Calculated properties

When an F atom (bonded to C; one of 2 alike) of intact adsorbed CF2 on TiN(111), with a full layer of O in the places of the next N, and H on one O in three (coverage 1.08 per nm²) is calculated with PBEsol ΔSCF on r²SCAN+rVV10 geometries (remark: not checked against measurements; an idealized termination; at best metastable, as a reacted form is lower), the F 1s binding energy shift relative to F bonded to C in gas-phase CF2 (work function of the adsorbate-free surface added) is -5.14 eV.
When Ca-substituted wurtzite ZnO (25% cation-site substitution) (film orientation (0001), -2% biaxial strain, Zn36Ca12O48 simulation cell, one quasi-random structure) is calculated with r2SCAN meta-GGA (remark: not checked against measurements), the kt^2 is 11.5 %.
When the C-Cu pair (C_O–Cu_i) in α-quartz silicon dioxide (μ_tot(q = -2) = 1 μB, μ_tot(q = -3) = 0 μB, q = -2 in a metastable atomic configuration) is calculated with HSE06 hybrid DFT (remark: one charge is never the lowest (negative U); an unsure charge correction; such values missed their lab check), the free-to-bound emission linewidth at 0 K (electron capture in charge state -2) is 0.67 eV and the emission linewidth at 0 K for hole capture by the -3 charge state is 0.56 eV.
We ran BEEF-vdW on rev-vdW-DF2 geometries on an ordered monolayer of the carboxylic acid C12H22O2 (R-COOH → RCOO* + H*, R = undec-10-enyl, H* on a surface anion) on uncoated wurtzite-phase ZnO (10-10) (4.47 molecules/nm², 3 per cell) (remark: not checked against measurements) and found that its SAM formation energy per molecule vs the unfunctionalized surface and gas-phase precursor (negative if exothermic) is -2.55 eV.
We ran RPBE ΔSCF on r²SCAN+rVV10 geometries on a surface Cu atom (bonded to 9 Cu, and to N of the adsorbate; 0.2 Å above the adsorbate-free surface's top heavy atom; one of 3 alike) beside reacted Sn(NMe2)4 (split into C6H18N3Sn (on Cu) and C2H6N (on Cu)) on bare Cu(111) (coverage 0.67 per nm²) (remark: its lab check passed, but had no case like this; other products may be lower) and found that its Cu 2p3/2 core-level binding energy relative to EF (calibrated against one experimental peak) is 932.48 eV and its Cu 2p3/2 binding energy shift relative to the substrate peak is -0.33 eV.
When Li on Zn's site next to W on In's site in InGaZnO4 (P2/m) (Ga and Zn ordered in rows, charge 0, spin 1, on the In site with 6 O at a mean 2.19 Å, about C1 symmetry, nucleus: Zn with 4 O at 1.96 to 2.03 Å, 3.55 Å from the atom with the most spin) is calculated with PBEsol on HSE06 geometries (remark: sensitive to the k-mesh; the isotropic part lacks core polarization), the isotropic part of the zinc-67 hyperfine coupling is 4.81 MHz and the ⁶⁷Zn anisotropic hyperfine constant b (A∥ = a + 2b) is 0.20 MHz.
When an O atom (in C5H7O2; bonded to C, and to La of the surface) of reacted acetylacetone (enol) (split into C5H7O2 (on La) and H (on O)) on hydroxylated hexagonal La2O3(0001) with a surface OH concentration of 10.0 × 10¹⁴ cm⁻² (adsorbate coverage of 0.83 per nm²) is calculated with PBEsol ΔSCF on r²SCAN+rVV10 geometries (remark: not checked against measurements; one of several forms of this termination; the surface is metastable, as it has a lower form; other products may be lower; a little less sure, as it converged slowly), the ΔBE(O 1s) relative to gas-phase acacH (O bonded to C) is -2.20 eV.
We ran rev-vdW-DF2 on SiHCl adsorbed on the Rh(100) surface and found that its d(Si_ads–Rh_surf), shortest is 2.28 angstrom, its d(Cl_ads–Rh_surf), shortest is 2.53 angstrom, its intramolecular Si–H bond length of the adsorbed species is 1.50 angstrom and its intramolecular Si–Cl bond length of the adsorbed species is 2.28 angstrom.
We ran RPBE//rev-vdW-DF2 on the surface reaction N2O_ads → N2_ads + O_ads on Ru(0001) with 5.9 × 10¹⁴ cm⁻² of preadsorbed Cl (periodic surface cell of 1.02 square nanometres) (remark: the saddle is mainly another motion than the bond's breaking) and found that its forward activation barrier from the adsorbed reactant is 1.06 eV, its transition-state energy relative to the separately adsorbed products is 3.64 eV, its TS energy vs. gas-phase reactant is 0.90 eV and its change in apparent activation energy relative to the clean surface, both measured from the gas phase is 1.02 eV.
We ran HSE06 on r²SCAN geometries on a Ga atom (bonded to 5 O; 2.82 Å from the defect) at an O vacancy (charge +2; the missing O was bonded to 3 Ga; nearest metals Ga at 1.7 Å, Ga at 2.1 Å, Ga at 2.8 Å, Ga at 3.1 Å and Ga at 3.6 Å) in non-crystalline Ga2O3 (remark: such values missed their lab check; a learned potential made the glass; includes a lasting rearrangement of the glass; the sign means little, as η is near 1) and found that its NQCC C_Q for Ga-71 is 34.0 MHz.
When Cl adatom, S side, on free-standing monolayer Janus 2H-WSSe is calculated with HSE06 hybrid DFT (remark: such sites, shapes and spins missed their lab check), the out-of-plane height of Cl above the monolayer's outer atomic plane in the 0 charge state is 2.44 angstrom, the Bader net charge on chlorine in charge state 0 is -0.32 e, the M_tot (spin only, q = -1) is 0.0 μ_B, the dNN(Cl–S), q = -1 is 3.06 angstrom, the out-of-plane height of Cl above the monolayer's outer atomic plane in the -1 charge state is 2.46 angstrom and the Bader net charge on chlorine in charge state -1 is -0.73 e.
We ran r2SCAN meta-GGA on the recoil ejection of Al from the surface of adsorbate-free α-Al2O3(0001) (kick 50° from the outward normal at a random open azimuth to the outermost Al, which has 3 Al-O bonds to the surface, 1.37 nm² cell at 0 K) (remark: not checked against measurements) and found that its energy cost of removing a neutral aluminum atom with all atomic positions fixed is 14.37 eV.
We ran rev-vdW-DF2 on interstitial cobalt within the layer of free-standing single-layer 1T-HfS2 (remark: the same atoms are lower as another defect; not checked against measurements) and found that its neutral-defect formation energy with μ_Co from hcp Co is 1.24 eV.
We ran PBEsol on r²SCAN geometries on Pd diffusion via vacancies in molybdenum hemicarbide (Pbcn, no. 60) (on the Mo site, paired with a V_Mo, axes a < c < b) (remark: not checked against measurements) and found that its Eb(solute–vacancy), with Eb > 0 for attraction is 0.45 eV.
When an O atom (bonded to 2 In and 1 Ga; 3.86 Å from the defect) at an O vacancy (charge +2; the missing O was bonded to 4 In; nearest metals In at 2.2 Å, In at 2.4 Å, In at 2.5 Å, In at 2.5 Å and In at 3.0 Å) in amorphous indium gallium zinc oxide with an atomic ratio of In:Ga:Zn = 3:2:1 is calculated with HSE06 on r²SCAN geometries (remark: such values missed their lab check; a learned potential made the glass), the ¹⁷O quadrupolar coupling constant C_Q is 5.14 MHz.
We ran r²SCAN+rVV10 on the removal of one surface atom as SiF4(g) on Si(111):OH (1 ML OH on the top Si atoms) after substitution of 7.8 OH nm⁻² by F (in-plane supercell area: 1.15 nm2) (remark: not checked against measurements; an upper bound) and found that its E_rem, lowest value among the sites found, any ligands sourced from the surface is 4.76 eV.
We ran RPBE//rev-vdW-DF2 on the reaction RuCp2* → Ru(cyclo[CCHCHCHCH])(Cp)* + H* on Al-terminated RuAl(100) precovered with 22.3 Ru per nm² (1.61 nm² cell) (remark: an adsorbate's ring lies on the surface, and has nearly left its metal; it may split as it lands; the program warned about an electronic state; the search may have missed a lower arrangement of the layer) and found that its forward activation barrier from the adsorbed reactant is 1.07 eV.
When the etch step (*Ge)GeH3 + *Ge-H → *Ge + *Ge + GeH4(g) (GeH4 leaving, with a neighbour's H; once the site has reacted with 2 H2) on Ge(111), with one H on each top Ge atom (1.25 nm² cell) is calculated with r²SCAN+rVV10, the outward dipole moment of the cell at the TS relative to the unreacted surface is 0.10 e Å and the Hirshfeld charge on the reacting H atom at the transition state is -0.07 e.
We ran DD-PBE0 on HSE06 geometries on Cr substituting for Si in 3C-carborundum (F-43m, no. 216) (3C polytype, charge +1, spin 1/2, about D2d symmetry, nucleus: C with 4 Si at 1.88 to 1.90 Å, 4.74 Å from the atom with the most spin, mean of 4 alike) and found that its carbon-13 contact hyperfine coupling is -0.89 MHz, its dipolar ¹³C hyperfine coupling constant T (A∥ = a_iso + 2T) is -0.41 MHz and its integrated spin magnetization in the atom's Voronoi volume is -0.006 electrons.
When C_i diffusion in hafnium diboride (P6/mmm, no. 191) is calculated with r2SCAN meta-GGA (remark: not checked against measurements), the diffusion barrier in the (001) plane without zero-point correction is 1.35 eV and the energy barrier to diffusion parallel to the (001) plane including zero-point vibrational energy is 1.29 eV.
When the reaction Zr(MeCp)(CH3)* → Zr(MeCp)* + CH3* on Al-terminated D023-ZrAl3(110) is calculated with optB88-vdW//rev-vdW-DF2 (remark: the same calculation in rev-vdW-DF2 missed its lab check), the forward activation barrier from the adsorbed reactant is 0.49 eV.
We ran G0W0@ωB97X-D3(BJ)//ωB97X-D3(BJ) on gaseous PMe2(OSiMe3) (name: dimethyl(trimethylsiloxy)phosphine) and found that its ionization energy of occupied level 1, counted from the highest, degenerate levels grouped is 8.5 eV, its ionization energy of occupied level 2, counted from the highest, degenerate levels grouped is 10.3 eV, its ionization energy of occupied level 3, counted from the highest, degenerate levels grouped is 10.8 eV, its ionization energy of occupied level 4, counted from the highest, degenerate levels grouped is 11.4 eV, its ionization energy of occupied level 5, counted from the highest, degenerate levels grouped is 12.7 eV and its ionization energy of occupied level 6, counted from the highest, degenerate levels grouped is 12.9 eV.
When the reaction SiHCl3* → SiHCl2* + Cl* on Ni/Si-terminated NiSi(111) precovered with 1.9 dmap per nm² (1.54 nm² cell, dmap: 1-dimethylamino-2-propoxide) is calculated with rev-vdW-DF2 (remark: this method missed its lab check on clean surfaces' barriers; the layer has a lower arrangement that the search missed; any barrier to entering the layer is left out; the saddle is mainly another motion than the bond's breaking), the TS energy vs. gas-phase reactant is 0.05 eV.
When grain boundary diffusion of H in bcc W along the Σ5(210)[001] symmetric tilt boundary is calculated with RPBE (remark: the same calculation in r2SCAN missed its lab check), the Em(H_i) along [001] is 0.19 eV and the Em(H_i) along [1-20] is 0.72 eV.